{"formula": "AgRuTi4", "sg": "P4/mmm", "xc": "DFT (r2SCAN)", "remark": "metallic, and in good metals electrons carry most of the heat", "electronic thermal conductivity κ_e at 300 K estimated using the Wiedemann-Franz law [W/mK]": 41, "ratio of bulk modulus to shear modulus": 1.91, "longitudinal sound velocity v_L [km/s]": 5.92, "shear wave velocity [km/s]": 3.29, "Debye-averaged speed of sound [km/s]": 3.66, "characteristic Debye temperature Θ [K]": 431, "amorphous limit of the lattice thermal conductivity [W/mK]": 1.1}
{"formula": "Ni2IrB", "sg": "Cmcm", "xc": "DFT (r2SCAN)", "stiffness matrix element C11 [GPa]": 394, "stiffness matrix element C12 [GPa]": 238, "stiffness matrix element C13 [GPa]": 234, "stiffness matrix element C22 [GPa]": 376, "stiffness matrix element C23 [GPa]": 226, "stiffness matrix element C33 [GPa]": 316}
{"formula": "RhHfSc", "sg": "P4/nmm", "xc": "DFT (r2SCAN)", "3d-projected local density of states at the Fermi level per eV per scandium atom": 0.49, "5d-projected local density of states at the Fermi level per eV per hafnium atom": 0.56, "4d-projected local density of states at the Fermi level per eV per rhodium atom": 0.41}
{"formula": "InRh5Ti4", "sg": "P4/mmm", "xc": "DFT (r2SCAN)", "V_zz(In) [×10²¹ V/m²]": -6.86, "In quadrupolar asymmetry parameter η_Q": 0.00, "magnitude of the In quadrupole coupling constant [MHz]": 128, "highest pure quadrupole resonance frequency of indium [MHz]": 21.4}
{"formula": "YbThP2O8", "sg": "C2", "xc": "DFT (r2SCAN)", "mean atoms-in-molecules (AIM) charge on Yb [e]": 1.76, "mean atoms-in-molecules (AIM) charge on Th [e]": 2.88, "mean atoms-in-molecules (AIM) charge on P [e]": 3.86, "mean atoms-in-molecules (AIM) charge on O [e]": -1.55}
{"formula": "YBa2F7", "sg": "C2/c", "xc": "DFT (r2SCAN)", "out-of-plane hole effective mass (⊥ ab) [m_e]": 3.7, "b-axis hole effective mass [m_e]": 18}
{"formula": "YRbCs2F6", "sg": "Fm-3m", "xc": "r2SCAN shifted to the HSE06 gap", "absorption threshold for vertical transitions at α = 10 μm⁻¹ [eV]": 9.59, "linear absorption coefficient (direct transitions, 589 nm) [per μm]": 0.00, "ideal solar cell efficiency η (thickness L = 0.5 μm, direct absorption) [%]": 0.0}
{"formula": "PbUO4", "sg": "C2/c", "xc": "r2SCAN+SOC", "valence-band spin splitting Δ_v [meV]": 0.00, "linear spin-splitting coefficient for holes [eV Å]": 0.00, "spin splitting Δ_CB [meV]": 0.00, "spin-splitting strength α in the conduction band [eV Å]": 0.00}
{"formula": "ZnPt2IrSc4", "sg": "R-3m", "xc": "DFT (r2SCAN)", "modulus of rigidity [GPa]": 55.6, "Young's modulus E [GPa]": 147, "Poisson ratio (ν)": 0.32, "volumetric mass density [g/cm3]": 9.79, "hydrostatic bulk modulus [GPa]": 136, "Ranganathan–Ostoja-Starzewski anisotropy index": 0.09}
{"formula": "In4Ba", "sg": "C2/m", "xc": "DFT (r2SCAN)", "ρ × λ (worst axis) [×10⁻¹⁶ Ω m²]": 48.9}
{"formula": "RhPb2F7", "sg": "P21/c", "xc": "DFT (r2SCAN)", "average electron effective mass [m_e]": 2.90}
{"formula": "NpMnKTe3", "sg": "P21/m", "xc": "r2SCAN+rVV10", "V_zz(K) [×10²¹ V/m²]": 0.72, "K quadrupolar asymmetry parameter η_Q": 0.36, "magnitude of the K quadrupole coupling constant [MHz]": 1.04, "highest pure quadrupole resonance frequency of potassium [MHz]": 0.534, "V_zz(Mn) [×10²¹ V/m²]": -1.77, "Mn quadrupolar asymmetry parameter η_Q": 0.46}
{"formula": "Ca3BO3P", "sg": "P63/mmc", "xc": "DFT (r2SCAN)", "atomic volume [Å³ per atom]": 16}
{"formula": "Zr2Ni14Si3", "sg": "R-3m", "xc": "DFT (r2SCAN)", "unscreened free-carrier plasma energy ħω_p [eV]": 2.63, "minimum principal-axis bare plasma energy ħω_p,min [eV]": 2.45, "energy of the lowest plasmon mode [eV]": 17.66, "−Re(ε)/Im(ε) at a wavelength of 633 nm": 0.45, "total solar absorptance of an opaque surface [%]": 33, "VLT (10 nm film) [%]": 22}
{"formula": "Mg2PtAl", "sg": "P63/mmc", "xc": "DFT (r2SCAN)", "compression modulus [GPa]": 97}
{"formula": "SnRhZr10Sb4", "sg": "I422", "xc": "DFT (r2SCAN)", "mean atoms-in-molecules (AIM) charge on Zr [e]": 1.03, "mean atoms-in-molecules (AIM) charge on Rh [e]": -2.05, "mean atoms-in-molecules (AIM) charge on Sn [e]": -1.35, "mean atoms-in-molecules (AIM) charge on Sb [e]": -1.73}